[PBE0-1/3] W2Mo2S5Te3 (space group P3m1), -1.6% uniaxial strain along [11-20]: calculated energy band gap = 1.7 eV
[PET-OMat-S (machine-learned potential)] Ge4S2SeTe (space group R3m, No. 160): lowest Γ-point phonon frequency excluding acoustic modes (imaginary reported as negative) = 41.78 cm⁻¹